crystal & system & functional & remark & net Rh growth per cycle (200 °C) [atoms/nm²] & net Rh growth per cycle (300 °C) [atoms/nm²] & net Rh growth per cycle (400 °C) [atoms/nm²] \\
\hline
thermally driven ALD of Rh on Rh(111) with rhodium 2,4-pentanedionate, Rh(C5H7O2)3, followed by H$_{2}$O$_{2}$ & doses: 10 Pa for 2 s then 100 Pa for 10 s, with 5 s purges, acac: acetylacetonate & a mean-field microkinetic model on rev-vdW-DF2 (worse than guessing on published processes) & this model missed its lab check; the model has no sink for the precursor's carbon, so any that stays limits growth; self-limited growth & 0.82 & 0.76 & 0.83 \\